Calculated properties

r²SCAN run on manganese carbide (Mn₃C₂) in R3̄c, Si interstitial (remark: with the framework broken) finished: binding energy Eb of one inserted Si atom = -2.76 eV
r²SCAN run on MnFeCo₆ intermetallic in Amm2, Si interstitial (remark: with the framework broken) finished: binding energy Eb of one inserted Si atom = -2.65 eV
r²SCAN run on HoNi₂Al₅ intermetallic in Immm, Si interstitial (remark: 4f moments left out) finished: binding energy Eb of one inserted Si atom = -1.49 eV, effective volume of one added silicon atom = 16.5 Å³, change in the cell's net magnetic moment due to a single silicon interstitial = 0.00 μB
r²SCAN run on TaMoC in C2/m, interstitial Si (remark: with the framework broken) finished: binding energy Eb of one inserted Si atom = -3.55 eV
r²SCAN run on ErNi₂Al₃ intermetallic in P6/mmm, Si interstitial (remark: 4f moments left out) finished: binding energy Eb of one inserted Si atom = -0.72 eV, effective volume of one added silicon atom = 13.4 Å³, change in the cell's net magnetic moment due to a single silicon interstitial = 0.00 μB
r2SCAN+rVV10 run on magnesium zinc telluride (MgZn₂Te₃) in Cc, Si interstitial finished: binding energy Eb of one inserted Si atom = -3.22 eV, effective volume of one added silicon atom = 24.1 Å³, change in the cell's net magnetic moment due to a single silicon interstitial = 0.00 μB
r2SCAN+rVV10 run on AgCu₂SbTe₄ in I4̄2m, Si interstitial (remark: with the framework broken) finished: binding energy Eb of one inserted Si atom = -1.36 eV
r²SCAN run on neodymium nickel germanide (NdNi₆Ge₄) in P6̄m2, Si interstitial (remark: with the framework broken) finished: binding energy Eb of one inserted Si atom = -1.86 eV
r²SCAN run on Ta₆CN₂ in P3̄1m, Si interstitial (remark: with one N atom pushed out of its site, with the framework broken) finished: binding energy Eb of one inserted Si atom = -3.94 eV
r²SCAN run on alpha-NbO2 in I41/a, interstitial Si finished: binding energy Eb of one inserted Si atom = -2.08 eV, effective volume of one added silicon atom = 16.7 Å³, change in the cell's net magnetic moment due to a single silicon interstitial = 4 μB
r²SCAN run on Pd₆Al₅ intermetallic in Immm, Si interstitial (remark: sensitive to the k-mesh) finished: binding energy Eb of one inserted Si atom = 0.35 eV
r²SCAN run on β-CdP₂ in P4₃2₁2, Si interstitial finished: binding energy Eb of one inserted Si atom = -2.99 eV, effective volume of one added silicon atom = 24.9 Å³, change in the cell's net magnetic moment due to a single silicon interstitial = 0.00 μB
r²SCAN run on ScPd₁₅Cu₄ intermetallic in P4/mmm, Si interstitial finished: binding energy Eb of one inserted Si atom = 0.44 eV, effective volume of one added silicon atom = 22.3 Å³, change in the cell's net magnetic moment due to a single silicon interstitial = 0.00 μB
r²SCAN run on cubic perovskite SrTaO₃ in Pm3̄m, Si interstitial finished: binding energy Eb of one inserted Si atom = -3.10 eV, effective volume of one added silicon atom = 4.0 Å³, change in the cell's net magnetic moment due to a single silicon interstitial = 0.00 μB
r²SCAN run on scandium zirconium oxide (ScZr₃O) in Pm3̄m, Si interstitial finished: binding energy Eb of one inserted Si atom = -0.72 eV, effective volume of one added silicon atom = 21.0 Å³, change in the cell's net magnetic moment due to a single silicon interstitial = 0.00 μB
r²SCAN run on Sr2RhO3 in Immm, interstitial Si (remark: sensitive to the k-mesh, may include the filling of a band) finished: binding energy Eb of one inserted Si atom = -0.11 eV